Computed values

With vdW-DF-C09, we obtain for PtIr7 (Cmmm) ((010) in-plane biaxial strain of -2.4%) a density of states within about 0.2 eV of the Fermi energy of 0.933 states/eV per atom, a total energy per atom referenced to zero strain of 30.32 meV atom⁻¹ and a mean biaxial stress (tension positive) of -15.54 GPa. With r²SCAN, we obtain for Sn2Si3CGe4 (Imm2) a density of states within about 0.2 eV of the Fermi energy of 0.094 states/eV per atom. Calculations on PtPd (P4/mmm) (at the lattice parameters of NiPt) with WC yield a density of states within about 0.2 eV of the Fermi energy of 1.320 states/eV per atom and a Fermi-surface average of vF of 4.421 10⁵ m/s. With PBEsol, we obtain for CuAg5Ge2 (Pm) (remark: doubtful: the k-mesh, or the interpolation on it, may be too coarse) a density of states within about 0.2 eV of the Fermi energy of 0.263 states/eV per atom.